DFT results

r2SCAN with HSE06 band edges + a polaron self-interaction correction gives P substituting for O in B-Nb2O5 (on the 4e site with 2 Nb neighbours at a mean 1.93 Å) (remark: the host's gap is unsure; this method missed its lab check) a (4+/1-) thermodynamic transition level above the valence band edge of 3.34 eV and a (4+/1-) thermodynamic transition level below the conduction band edge of 0.72 eV.
dielectric-dependent range-separated hybrid r2SCAN predicts that an interstitial of Cu within the atomic layer of free-standing single-layer InSe (remark: a shallow level, mostly set by the cell's size; depends on the cell's size; the same atoms are lower as another defect; such values missed their lab check) has a (1+/0) thermodynamic transition level above the valence band edge of 2.41 eV, a (1+/0) thermodynamic transition level below the conduction band edge of 0.77 eV and a Fermi-level position of the +1/0 charge-state transition, with the vacuum level as zero of -4.53 eV.
r2SCAN with HSE06 band edges predicts that Cr substituting for Zr in ferroelectric orthorhombic ZrO2 (remark: less sure for a partly filled d or f shell; the host's gap may be too narrow; this method missed its lab check) has a (1-/2-) thermodynamic transition level above the valence band edge of 4.44 eV and a (1-/2-) thermodynamic transition level below the conduction band edge of 1.06 eV.
DD-r2SCAN gives an O vacancy defect in A-type La2O3 (on the O site with 6 La neighbours at a mean 2.73 Å, net spin 1 μB at charge +1 and 0 μB at charge 0) a (1+/0) thermodynamic transition level above the valence band edge of 4.65 eV and a (1+/0) thermodynamic transition level below the conduction band edge of 1.38 eV.
r²SCAN gives oxygen interstitial in low-density a-InGaZnO4 with a density of 4.75 g cm⁻³ (at a site where it rests at charge 0 as a peroxide ion, with O bonded to In at 2.17 Å, In at 2.25 Å, and O bonded to Zn at 2.09 Å, In at 2.16 Å) (remark: a learned potential made the glass; not checked against measurements, and a related check on crystals missed; one site in one model; includes a lasting rearrangement of the glass) a (0/2-) thermodynamic transition level above the valence band edge of 0.73 eV.
HISS gives interstitial O neighboring a Si vacancy in diamond cubic Si [Fd-3m, no. 227] (net spin 1 μB at charge +1 and 0 μB at charge 0) (remark: this method missed its lab check) a (1+/0) thermodynamic transition level above the valence band edge of 0.36 eV and a (1+/0) thermodynamic transition level below the conduction band edge of 1.06 eV.
r2SCAN+rVV10 on r2SCAN geometries gives amorphous Zn2SiO4 with one added Al atom (mean over cells' lowest sites) (remark: not checked against measurements; a learned potential made the glass; charge or spin leaves the guest in some cells; a charge between them is left out, as it didn't stay on the guest) a (3+/1+) thermodynamic transition level above the valence band edge of 2.10 eV.
HSE06 gives Pt substituting for Mo in molybdenite (MoS2) [P63/mmc, no. 194] (remark: spin-orbit coupling matters here, and is left out; less sure for a partly filled d or f shell) a (0/1-) thermodynamic transition level above the valence band edge of 0.64 eV and a (0/1-) thermodynamic transition level below the conduction band edge of 0.81 eV.
r2SCAN+rVV10+SOC predicts that substitutional defect Ga_S in an unsupported 2H-WS2 sheet one monolayer thick (remark: such values missed their lab check) has a (1+/0) thermodynamic transition level above the valence band edge of 0.33 eV, a (1+/0) thermodynamic transition level below the conduction band edge of 1.38 eV, a Fermi-level position of the +1/0 charge-state transition, with the vacuum level as zero of -5.39 eV, a (0/1-) thermodynamic transition level above the valence band edge of 1.38 eV, a (0/1-) thermodynamic transition level below the conduction band edge of 0.33 eV and a Fermi-level position of the 0/-1 charge-state transition, with the vacuum level as zero of -4.34 eV.
rev-vdW-DF2 predicts that freestanding monolayer h-BN with Pt substituted at the N site (remark: such values missed their lab check) has a (1+/0) thermodynamic transition level above the valence band edge of 1.32 eV, a Fermi-level position of the +1/0 charge-state transition, with the vacuum level as zero of -4.65 eV, a (0/1-) thermodynamic transition level above the valence band edge of 4.02 eV and a Fermi-level position of the 0/-1 charge-state transition, with the vacuum level as zero of -1.95 eV.
DD-RSH-CAM predicts that Au substituting for Si in beta-Si3N4 (remark: spin-orbit coupling matters here, and is left out; less sure for a partly filled d or f shell) has a (2-/3-) thermodynamic transition level above the valence band edge of 4.12 eV and a (2-/3-) thermodynamic transition level below the conduction band edge of 2.76 eV.
r²SCAN predicts that interstitial H neighboring interstitial H in α-quartz SiO2 (net spin 1 μB at charge -1 and 0 μB at charge -2) (remark: one charge is never the lowest (negative U); the pair isn't bound at some charges; this method missed its lab check) has a (1-/2-) thermodynamic transition level above the valence band edge of 4.90 eV and a (1-/2-) thermodynamic transition level below the conduction band edge of 1.70 eV.